AlAcK2Se4 (P2/m, no. 10); r2SCAN+SOC; formation energy: -1.51 eV/atom